a normal In-O bond near the interface of amorphous Al₂O₃ on bixbyite In₂O₃(001) (0.6 Å into the bixbyite In2O3 from interface 2, total charge 0, reaction: In-O + H2O → In-OH + H-O) was studied in HSE06 (remark: one path at one site in one model; not checked against measurements), where its activation energy for the reverse reaction, Ea,r equals 0.27 eV.